With r2SCAN+rVV10, we obtain for the (130) surface of Pt2AgAu3 in Cmcm a surface energy of 1.51 J/m².
With r2SCAN+rVV10, we obtain for PdRuIr2Te8 in #2 a shear modulus of 57 GPa and a Young's modulus of 145 GPa.